Simulation summary

Q: What does DFT-HSE06 give for FrVCl3 [P6_3/mmc]?
A: The calculated band gap is 4.4 eV.

Task: estimate the DFT-HSE06 result for K2Ag2PaSe4 [C2/m].
Answer: calculated least direct gap 1.96 eV

Task: estimate the DFT-r2SCAN result for V2WMn [F-43m].
Answer: reflectance (450 nm) 58 %, reflectance (550 nm) 64 %, reflectance (633 nm) 63 % and reflectance (650 nm) 62 %

Q: What does DFT-r2SCAN give for Li3Sc3SnGe2 [P-62m]?
A: The electrons per atom (filled shells, Ge 4s) is 1.5, the band centre from the Fermi level (filled shells, Ge 4s) is -8.44 eV, the electrons per atom (filled shells, Ge 4p) is 3.6 and the band centre from the Fermi level (filled shells, Ge 4p) is -2.16 eV.

Task: estimate the r2SCAN+rVV10 result for Y8Sn3BiTe4 [R-3m].
Answer: unscreened plasma energy of free electrons 2.73 eV, lowest plasmon 15.00 eV, sunlight absorbed by an opaque piece 61 %, daylight through a 10 nm film 37 %, width of hyperbolic range 0.00 eV and mean interband ε2 from 800 to 2500 nm 8.3

Task: estimate the DFT-r2SCAN result for MgMn6GaGe5 [Cm] (remark: metallic, and in good metals electrons carry most of the heat).
Answer: bulk over shear modulus 1.30, longitudinal sound speed 4.89 km/s, transverse sound speed 3.02 km/s, mean sound speed 3.33 km/s, Debye temperature 401 K and minimum lattice thermal conductivity 1.0 W/(m K)

Task: estimate the DFT-r2SCAN result for Pd5AgGa [P4/mmm].
Answer: volume 16 Å³ per atom

Q: What does DFT-r2SCAN give for Eu3Sb5O12 [I-43m]?
A: The shear modulus is 42.7 GPa, the Young's modulus is 105 GPa, the Poisson ratio is 0.23, the density is 6.43 g/cm³, the hydrostatic bulk modulus is 64.8 GPa and the universal anisotropy index is 0.06.

Task: estimate the r2SCAN+U result for Gd2MnSbO7 [Imma].
Answer: electron mass (along a) 1.0 m_e, electron mass (along c) 1.0 m_e and electron mass (along b) 1.3 m_e

Task: estimate the DFT-HSE06 result for Bi2FeHfO6 [P2_1/c].
Answer: calculated band gap 3.0 eV

Q: What does DFT-r2SCAN give for MgRh2Ga [P4/mmm]?
A: The field gradient Vzz (Mg) is 0.44 ×10²¹ V/m², the field gradient's asymmetry (Mg) is 0.00, the quadrupole coupling size (Mg) is 2.13 MHz, the highest NQR line (Mg) is 0.639 MHz, the field gradient Vzz (Rh) is -0.64 ×10²¹ V/m² and the field gradient's asymmetry (Rh) is 0.00.

Q: What does DFT-HSE06 give for CuFeCl5 [P-1]?
A: The calculated band gap is 2.5 eV.